{"formula": "Sc3Ti4Ge2N10", "sg": "R-3m", "xc": "r²SCAN", "ρph(300 K) along the best-conducting direction (r2SCAN, SOC-corrected where applicable) [uOhm cm]": 27.40}
{"formula": "TaW₂O₇F₂", "sg": "C2, monoclinic", "xc": "r²SCAN, for the best-conducting or the mean polarisation", "first plasmon energy Ep (best-conducting or mean polarisation) [eV]": 1.56}
{"formula": "FeCo₂Ni₃Pt₃", "sg": "C2, monoclinic", "case": "(201̄) face", "xc": "r²SCAN", "E_vac − EF [eV]": 5.0}
{"formula": "HoLuTcH₆", "sg": "F4̄3m, cubic", "xc": "r²SCAN", "D_calc [g/cm³]": 8.57, "N(EF) [per eV per atom]": 0.315}